Formula; Symmetry; Functional; Real dielectric function ε_1(633 nm); Imaginary dielectric function ε_2(633 nm)
TaZr3C4; Pm-3m; r2SCAN; 9.1; 9.5
Zn8Mg3Sc; R3m; r2SCAN; -15; 30
Sc4CuAu2Zn; R-3m; r2SCAN; -1.1; 7.8
Au2Cu2Mg; C2/m; r2SCAN; -14; 5.5